First-principles data

monoclinic Ga$_2$B$_4$N$_3$P$_3$ (space group Cm) | GGA-PBEsol | volume 11 Å³ per atom
HfTi3VN5 (space group Cm), +2% biaxial strain in the (100) plane | GGA-PBE | volume 10 Å³ per atom